Simulation summary

RPBE//r2SCAN+rVV10 gives the reaction 1/2 F2(g) → F(surface) on tungsten (110) surface, bare before adsorption, with 14.2 × 10¹⁴ F atoms/cm² adsorbed (0.85 nm² supercell) (remark: r2SCAN+rVV10 missed its lab check) a coverage-averaged reaction energy, 0 → this coverage of -3.42 eV and an average reaction energy from 10.6 per nm² to this coverage of -3.09 eV.
DD-PBE0 predicts that F_O in a-InGaZnO₄ (cooling rate 270 K/ps) (fourfold O site in the pristine host, with Ga at 1.88 Å, In at 2.08 and 2.36 Å, and Zn at 2.28 Å) (remark: a learned potential made the glass; not checked against measurements; one site in one model) has a V_O filling energy per ½F₂ (charge 0 vacant, +1 occupied, ε_F at the CBM, negative if energy is released) of -3.47 eV and a V_O filling energy per ½F₂ (charge +2 vacant, +1 occupied, ε_F at the CBM, negative if energy is released) of -4.80 eV.
PBE0-D3(BJ)//ωB97X-D3(BJ) gives the gas-phase dissociative electron attachment e⁻ + HfCpMe3 → HfMe3 + Cp⁻ (remark: not checked against measurements) a thermodynamic threshold energy at 0 K of 2.84 eV.
r2SCAN ΔSCF gives a pair made of a native N interstitial and B on the Al site (Nᵢ–B_Al) in wurtzite AlN (charge -1, atom: B with 4 N at 1.47 to 1.70 Å, part of the defect) (remark: such values missed their lab check, which had only other elements) a B 1s core-level binding energy shift relative to substitutional B on the Al site in charge state 0 of -1.42 eV, an initial-state component of the B 1s XPS chemical shift, referenced to boron substituting for aluminum in the 0 charge state of -1.51 eV and a final-state relaxation contribution to the B 1s BE shift (reference: B on the Al sublattice at charge 0) of 0.09 eV.
r2SCAN gives decohesion between adjacent (210) planes in MgO [No. 225] (cleaved between atomic layers 0.94 Å apart, each surface terminated by both Mg and O) (remark: on a k-mesh that may miss the band edges) a computed E_g (rigid opening δ = 1.05 Å) of 4.08 eV, a computed E_g (rigid opening δ = 1.4 Å) of 3.61 eV, a computed E_g (rigid opening δ = 1.9 Å) of 3.16 eV, a computed E_g (rigid opening δ = 2.6 Å) of 2.85 eV and a computed E_g (rigid opening δ = 3.6 Å) of 2.78 eV.
PBEsol gives polar orthorhombic (Pca21) HfO2 with Ba on 3.12% of the cation sites and compensating vacancies on 1.56% of the O sites ((111) film at -3% biaxial strain, one quasi-random Hf31BaO63 cell, uniform polarization reversal through the tetragonal structure) (remark: not checked against measurements; the tetragonal structure is no minimum here, so the path may pass by others) a ΔE_sw (switching barrier) of 80.9 meV per formula unit, a relative energy of the reversed state (initial state = 0, dopants not redistributed) of 73.7 meV per formula unit and a spontaneous polarization P_s (half the switched charge along c) of 55.8 μC/cm2.
CCSD(T)//PBE0-D3(BJ) predicts that the gas-phase reaction B(NMe2)(OH)2 → B(NMe2)(OH) + OH (remark: not checked against measurements) has a bond dissociation energy at 298 K (as an enthalpy) of 595.5 kJ/mol.
harmonic transition-state theory on r2SCAN+rVV10//rev-vdW-DF2 gives bond scission in Mo(NH)Br₃* to give MoBr₃* and NH* on a β-Mo₂N(001) slab terminated by Mo and N atoms (remark: the same calculation in rev-vdW-DF2 missed its lab check on barriers; the program warned about an electronic state; a reactant or product has no intact minimum) a log10 of the forward rate constant in s⁻¹ at 200 °C of 2.0, a log10 of the forward rate constant in s⁻¹ at 300 °C of 4.0 and a log10 of the forward rate constant in s⁻¹ at 400 °C of 5.3.
rev-vdW-DF2 predicts that the reaction CHC(C)O* → CC(C)O* + H* on Mo(321) (remark: not checked against measurements) has a reaction energy E_rxn, non-interacting separate adsorbates of -0.02 eV.
harmonic transition-state theory on RPBE//rev-vdW-DF2 gives the reaction Me-amd* + O* → CH3NC(CH2)NCH3* + OH* on Ru(10-11) (Me-amd: N,N'-dimethylacetamidinate) (remark: the barrier may be too low, as DFT didn't follow the whole path) a log10(k_f/s⁻¹) at 200 °C, per site at unit coverages of -1.8, a log10(k_f/s⁻¹) at 300 °C, per site at unit coverages of 0.6, a log10(k_f/s⁻¹) at 400 °C, per site at unit coverages of 2.4 and a base-10 logarithm of the per-site reverse rate constant in s⁻¹ at 300 °C and unit coverages of 5.8.
r2SCAN+rVV10 gives B₂H₆(ads) on clean Ta(110) (coverage 0.81 per nm², reacted: split into 2 × BH2 (on Ta) and 2 × H (on Ta), 4 B-H bonds opened) (remark: this method missed its lab check) a reactive adsorption energy from the gas (negative if exothermic) of -5.26 eV.
scalar-relativistic ωB97M-V gives an isolated pair of neutral Fe and Hg atoms (lowest electronic state found, head-on collision, by centre-of-mass energy) (remark: not checked against measurements) a distance of closest approach at 1 eV of 2.256 Å, a distance of closest approach at 3 eV of 1.998 Å, a distance of closest approach at 10 eV of 1.707 Å, a distance of closest approach at 30 eV of 1.434 Å, a distance of closest approach at 100 eV of 1.129 Å and a distance of closest approach at 300 eV of 0.880 Å.
HSE06 ΔSCF on r2SCAN+rVV10 geometries predicts that a C atom (bonded to 2 H, O and C) of intact adsorbed SiMe3(OEt) on hydroxylated monoclinic HfO2(-111), with 2.3 terminal OH and 2.3 bridging OH per nm² (coverage 0.76 per nm²) (remark: not checked against measurements) has a core-level C 1s binding-energy shift (relative to C bonded to 2 H, O and C in gaseous SiMe3(OEt)) of -0.35 eV.
ωB97X-D3(BJ) gives gaseous Si(nBu)Cl3 (name: butyltrichlorosilane) a Hirshfeld partial charge on silicon of 0.36 e, a Hirshfeld charge on the butyl ligand of -0.02 e and a Hirshfeld partial charge on each chlorine atom of -0.11 e.
DLPNO-CCSD(T)/CBS//B3LYP-D4 plus ωB97M-V/SMD solvation predicts that the aqueous cleavage of the Si-Si bond of SiH2(OH)-SiF3 (a cluster model of silicon) by HF2⁻ (3 further explicit waters, etchant at 1 mol/L, associative path) (remark: this method missed its lab check) has a Δ‡G at 25 °C (greatest increase from the reactants or any preceding local minimum) of 33.6 kJ/mol and a log10 of the pseudo-first-order Eyring rate constant per bond in s⁻¹ at 25 °C and 1 mol/L etchant of 6.9.
r2SCAN+rVV10 gives clean alpha-phase Al₂O₃(0001) substrate after SiH₃ adsorption (coverage 0.73 per nm², reacted: split into SiH2 (on O) and H (on Al), 1 Si-H bond opened) (remark: not checked against measurements; other products may be lower) a reactive adsorption energy from the gas (negative if exothermic) of -1.60 eV.
LC-ωPBE-D3(BJ)/SMD//B3LYP-D4 predicts that the transformation of H₂O plus Si(OH)₂(GeH₃)₂ into Si(OH)₃(GeH₃) plus GeH₄ under aqueous conditions (un-ionized molecules at 1 M in pure water, without explicit solvation) (remark: checked against only a few measurements) has a ΔG_rxn at 25 °C of -100.9 kJ/mol.
transition-state theory on HSE06-D3(BJ)//r2SCAN+rVV10 gives the reaction N-H* + Ti(OiPr)4 → N-Ti(OiPr)3* + iPrOH (first ligand exchange) on β-Si3N4(0001) with 6.0 NH2 and 6.0 NH per nm² (1.50 nm² cell) (remark: r2SCAN+rVV10 missed its lab check on barriers; the products lie above the transition state) a log10(k/s⁻¹) from the adsorbed state at 100 °C of 3.7, a log10(k/s⁻¹) from the adsorbed state at 200 °C of 5.5, a log10(k/s⁻¹) from the adsorbed state at 300 °C of 6.8 and a log10(k/s⁻¹) from the adsorbed state at 400 °C of 7.6.
r2SCAN+rVV10 on rescaled rev-vdW-DF2 geometries predicts that one nitrogen atom incorporated on the aluminum sublattice in the outermost plane of the aluminum-terminated (100) face of NiAl (N does not stay on-site when relaxed) (remark: the same calculation in rev-vdW-DF2 missed its lab check on pure metals; the clean slab may be magnetic; metastable, as the impurity lies over 1 eV lower away from the site) has a ΔE_sub (N from NH₃(g) − 3/2 H₂(g), Al to Al(s)) of 2.72 eV.
ωB97M-V//ωB97X-D3(BJ) predicts that the gas-phase IrF₆ + Al(C₂H₅)₃ ligand-exchange product complex before dissociation into Ir(C₂H₅)F₅ and Al(C₂H₅)₂F (quartet electronic state) (remark: not checked against measurements; strong spin-orbit coupling is left out) has an enthalpy minus the summed enthalpies of the isolated reactants, all at 298 K of -584.1 kJ/mol.
r2SCAN+rVV10 predicts that the reaction O-H* + SiMe3(NC4H8) → O-SiMe3* + pyrrolidine (first ligand exchange) on OH-covered a-SiO₂ with 4.1 OH nm⁻² (1.45 nm² supercell) (remark: one patch of a glass that a learned potential made; the saddle covers only part of the step) has a transition-state interatomic distance of the H–N bond made in the reaction of 1.02 Å, a transition-state interatomic distance of the Si–O bond made in the reaction of 1.88 Å, a d(O–H) at the TS (bond cleaved) of 2.13 Å, a d(Si–N) at the TS (bond cleaved) of 2.05 Å and a ν_i(TS), lower bound of 50 1/cm.
rev-vdW-DF2//r2SCAN+rVV10 gives the reaction Al(C2H5)* + F* + C2H6(g) → Al(C2H5)2* + HF(g) at a top Al atom (originally bonded to 4 F and 2 O) on amorphous AlOF (in a rebuilt form of the surface, 1.39 nm² cell) (remark: not checked against measurements; a state may be metastable; one site of one small amorphous model) an energy change on ligand uptake of 2.93 eV.
r2SCAN predicts that an O atom (bonded to 2 In and 2 Ga; 2.41 Å from the defect) at an O vacancy (charge 0; the missing O was bonded to 1 In and 3 Ga; nearest metals Ga at 1.3 Å, In at 2.2 Å, Ga at 2.4 Å, Ga at 3.0 Å and In at 3.5 Å) in amorphous InGaO_x (In/Ga = 1/5) (remark: not checked against measurements; a learned potential made the glass; with the core hole its sign may differ) has an O 1s XPS binding energy shift (initial-state approximation) referenced to the mean of all O sites in the defect-free film of 0.54 eV and an initial-state O 1s core-level binding energy shift relative to the same atom in the defect-free structure of 0.14 eV.
r2SCAN-D4//ωB97X-D3(BJ) predicts that the gas-phase ion-pair dissociation e⁻ + CF₃Br → CF₂Br⁺ + F⁻ + e⁻ (remark: not checked against measurements) has a thermodynamic threshold energy at 0 K of 10.20 eV.
r2SCAN ΔSCF on HSE06 geometries predicts that a Hf atom (bonded to 6 O at 2.00 to 2.32 Å; 0.0 Å from the defect's centre; 2.0 Å into the amorphous HfO2 from the interface) at a regular Hf atom (as a self-trapping site) (charge -2; 2.0 Å into the amorphous HfO2 from the interface) in a stack of amorphous HfO₂ on an amorphous SiO₂ substrate (remark: atoms' shifts narrowly missed their lab check; one small model of the interface; includes a wider rearrangement of the stack; the frozen core made Hf's shifts 21% too large in test molecules) has a Hf 4f BE shift vs. the same atom without the defect of -2.04 eV.
r2SCAN predicts that the Σ3 (112)[1-10] symmetric tilt grain boundary in fcc Ir (remark: this method missed its lab check) has a specific grain boundary energy of 0.97 J/m^2 and an excess volume per unit area of 0.23 Å.
ωB97M-V/SMD//B3LYP-D4 gives the intermediate in the aqueous cleavage of the Ge-O bond of GeH3-OH by H2O2 (keeping its O-O bond) (3 further explicit waters, etchant at 1 mol/L, associative path; at this point: adduct) a Wiberg bond index (WBI) for the Ge-O bond to the departing group of 0.17, an IAO charge on the central Ge atom of 0.78 e and an IAO partial charge of the leaving oxygen atom of -0.77 e.
r2SCAN+rVV10 gives the reaction Si3H8(g) → SiH(SiH3)2* + H* (dissociative adsorption) at the two atoms of the upper terrace's last dimer (bare Si and bare Si) on clean stepped Si(001)-2×1 with rebonded SB steps (4.73 nm² supercell) (remark: the steps were kept buckled, though a level form with spins is lower in some methods) a ΔE_ZPE of the intrinsic activation barrier (adsorbed state → TS) of 0.01 eV, a ZPE correction to the apparent activation barrier, measured from the separated reactants of 0.00 eV, a ZPE contribution to the adsorption energy of the precursor state before reaction of -0.02 eV and a ZPE contribution to the overall reaction energy, from the separated reactants to the product of 0.04 eV.
PBEsol ΔSCF on r2SCAN geometries predicts that In on a lattice site (InGe) in diamond-cubic Ge [No. 227] (at the measured lattice, charge -1, atom: Ge with 3 Ge at 2.43 Å and 1 In at 2.55 Å, 2.6 Å from the defect) (remark: such values missed their lab check; one k-point can split like atoms by about 0.3 eV) has a Ge 2p core-level shift (CLS) referenced to the ideal bulk crystal of -0.55 eV.
r2SCAN+rVV10//rev-vdW-DF2 gives TiCl₃(a) → TiCl₂(a) + Cl(a) on Si-terminated C54-TiSi₂(111) with 13.2 atoms/nm² of predeposited Si (supercell area of 1.36 nm²) (remark: the same calculation in rev-vdW-DF2 missed its lab check on clean surfaces' barriers; the surface itself rearranges; an adsorbed state may be short-lived; the search may have missed a lower arrangement of the layer) an activation barrier for the back reaction starting from separately adsorbed products of 1.34 eV.
transition-state theory on r2SCAN+rVV10 predicts that RuO4 adsorbed on a full inhibitor layer of butanethiol (bound by BuSH → C4H9S* + ½ H2; 5.6 per nm²) on bare TiN(100) (1.78 nm² cell, gas at 10 Pa) (remark: not checked against measurements; the reference layer relaxed to a lower form; with estimated vibrations) has a log10 of the equilibrium fractional coverage by the intact molecule at 250 °C, ignoring reactions of -6.4.
r2SCAN ΔSCF on r2SCAN+rVV10 geometries predicts that a Hf atom (in C6H18HfN3; bonded to 3 N, and to P of the surface) of the adsorbed product of the step Hf(NMe2)4 → Hf(NMe2)3* + NMe2* on clean InP(110) (adsorbate coverage of 0.68 per nm²) (remark: its lab check passed, but had no case like this; its calibration, in a metal, may not carry over; the product may have lower forms; less sure for a transition metal in a compound) has a BE(Hf 4f7/2) relative to E_vac of the surface prior to adsorption (single-line experimental calibration) of 20.89 eV.